DFT results

At the r2SCAN meta-GGA level, substitutional P at the Al site of the Σ5 (310)[001] symmetric tilt grain boundary in CsCl-type RhAl (solute replacing Al at 0.2 Å from the GB plane, coverage of 1 atom per 0.84 nm²) (remark: not checked against measurements; the solute relaxes over 1 Å off that site) shows an E_seg vs. substitutional solute in bulk RhAl (E_seg < 0: segregation favored) of -1.66 eV. According to r2SCAN meta-GGA, the S_Rh substitutional defect at the coincidence interface between RhAl(110) and O-terminated SiO2(0001) (α-quartz) (solute at the most open of the Rh sites, 1.25 nm² of interface per solute, matching 10:6 surface unit cells, rotated 0°, SiO2 at 0.9% and -1.1% strain) (remark: not checked against measurements; an idealized interface, with no sites tried inside the SiO2; the partner has distorted) has an E_seg vs. substitutional solute in bulk RhAl (E_seg < 0: segregation favored) of -6.01 eV.